With PBEsol, we obtain for rhombohedral Mg2SiGeSe6 (R3) a shear modulus (Hill average) of 26.71 GPa, a Young's modulus (Hill average) of 70.33 GPa, a highest zone-centre vibration of the computed cell of 339.1 cm⁻¹, an energy of mixing from MgGeSe3 and MgSiSe3 in the R-3 structure of 0.646 meV/atom, a Poisson's ratio (Hill average) of 0.317 and a longitudinal speed of sound in a polycrystal of 4.558 km/s.
Calculations on trigonal Ga2Al2N3P (P3m1) ((0001) biaxial strain, ε = +1.6%) with HSE12s yield a calculated band gap of 0.00 eV.